Calculated properties

DFT (PBE) run on RuCuAl4 (space group R-3m, No. 166), (11-20) surface plane, 8.1 Å thick finished: electronic DOS in a window of about ±0.2 eV centered on the Fermi energy = 0.459 states/eV per atom
DFT (PBE) run on ordered Hf0.5Zr0.5O2 (space group P21/m, No. 11), (010) surface plane, 3.6 Å thick finished: surface energy per unit area = 0.80 J m⁻²
DFT (PBEsol) run on ordered Zr0.5Ti0.5Si2 (space group F222, No. 22), (110) surface plane, 4.3 Å thick finished: electronic DOS in a window of about ±0.2 eV centered on the Fermi energy = 0.445 states/eV per atom
MACE-MPA-0 (machine-learned potential) run on ordered W0.5Mo0.5Si2 (space group C2/m, No. 12) (remark: without LO-TO splitting) finished: highest-frequency Γ mode without LO–TO splitting = 396 cm⁻¹